Within GGA-PBEsol, the (001) tetragonal BaMoO4 surface (9.5 Å slab) is found to have an E_surf of 0.38 J m⁻².
The (100) surface of BaPtSi3 (I4mm) (4.4 Å film) was studied in r²SCAN, where its E_surf equals 0.85 J m⁻².
the (100) AgGaS4Zn2 surface (I-42m, tetragonal) (8.2 Å slab) was studied in PET-MAD-S 1.6 (machine-learned potential), where its E_surf equals 0.78 J m⁻².
The (110) surface of WRh (P4/mmm) (7.7 Å film) was studied in r2SCAN+rVV10 (remark: doubtful: it includes the strain energy of another functional's geometry), where its E_surf equals 3.67 J m⁻².
the (010) Ba2PtSi surface (Amm2, orthorhombic) (10.1 Å slab) was studied in optB86b-vdW (remark: doubtful: it includes the strain energy of another functional's geometry), where its E_surf equals 0.75 J m⁻².
Within r²SCAN, the (11-20) IrSb surface (P6_3/mmc, hexagonal) (6.0 Å slab) is found to have an E_surf of 1.28 J m⁻².
the (001) AlFe2Pd8 surface (C2/m, monoclinic) (5.8 Å slab) was studied in GGA-PBEsol, where its E_surf equals 2.04 J m⁻².
Within HSE, the (10-10) Au3Cu2Zr3 surface (P-62m, hexagonal) (5.9 Å slab) (remark: doubtful: it includes the strain energy of another functional's geometry) is found to have an E_surf of 2.00 J m⁻².
The (110) surface of ZrPdNiSn (F-43m) (4.5 Å film) was studied in vdW-DF3-opt2 (remark: doubtful: it includes the strain energy of another functional's geometry), where its E_surf equals 1.55 J m⁻².
Within r²SCAN, the (110) Co2MgZr3 surface (P4/mmm, tetragonal) (8.6 Å slab) (remark: doubtful: it includes the strain energy of another functional's geometry) is found to have an E_surf of 1.51 J m⁻².
the (10-10) Mo3Sb2V3 surface (R32, rhombohedral) (8.1 Å slab) was studied in GGA-PBEsol, where its E_surf equals 2.26 J m⁻².
the (110) MnNbRuTi surface (P4mm, tetragonal) (15.0 Å slab) was studied in r²SCAN, where its E_surf equals 2.84 J m⁻².
Within r2SCAN+D3(BJ), the (110) RhTi3Zn2 surface (P4mm, tetragonal) (8.8 Å slab) is found to have an E_surf of 2.32 J m⁻².
the (001) CoGe surface (Pnma, orthorhombic) (12.1 Å slab) was studied in DFT-LDA (remark: doubtful: it includes the strain energy of another functional's geometry), where its E_surf equals 2.17 J m⁻².
The (100) surface of Au5Cu (Cmmm) (9.8 Å film) was studied in HSE12s (remark: doubtful: it includes the strain energy of another functional's geometry), where its E_surf equals 1.03 J m⁻².
Within DFT-LDA, the (100) Al8Au surface (I4/mmm, tetragonal) (8.5 Å slab) (remark: doubtful: it includes the strain energy of another functional's geometry) is found to have an E_surf of 1.17 J m⁻².
The (100) surface of GaAl2BN4 (I-4) (4.2 Å film) was studied in PET-MAD-S 1.6+D3(BJ) (machine-learned potential), where its E_surf equals 2.29 J m⁻².
the (110) AlRh2Sc3 surface (P4/mmm, tetragonal) (9.1 Å slab) was studied in HISS+SOC (remark: doubtful: it includes the strain energy of another functional's geometry), where its E_surf equals 1.68 J m⁻².
Within r²SCAN, the (101) Ca2LaMg3 surface (P4/mmm, tetragonal) (11.1 Å slab) is found to have an E_surf of 0.79 J m⁻².
the (11-20) B4ScV surface (P6/mmm, hexagonal) (9.1 Å slab) was studied in DFT-LDA (remark: doubtful: it includes the strain energy of another functional's geometry), where its E_surf equals 3.85 J m⁻².
Within SG4, the (001) surface of PdNiSn (P21/m) (12.4 Å film) (remark: doubtful: it includes the strain energy of another functional's geometry) is found to have an E_surf of 1.00 J m⁻².
Within DFT-LDA, the (001) CuRh surface (I4_1/amd, tetragonal) (11.1 Å slab) (remark: doubtful: it includes the strain energy of another functional's geometry) is found to have an E_surf of 2.87 J m⁻².
the (010) Al5Co6Ga surface (Cmmm, orthorhombic) (18.0 Å slab) was studied in HSE (remark: doubtful: it includes the strain energy of another functional's geometry), where its E_surf equals 2.47 J m⁻².
Within GGA-PBEsol, the (110) Pb2Se3Tl2 surface (C2/m, monoclinic) (12.4 Å slab) is found to have an E_surf of 0.30 J m⁻².